Crystal, Space group, System, Method, Weight fraction released as O2 in the first step [%]
Co2As2O7, C2, -, r2SCAN+U, 2.8
FeO6Sr2W, No. 14, "species: O2, start: crystal", r²SCAN, 1.6
simple cubic BaBiO3, -, -, r²SCAN, 2.0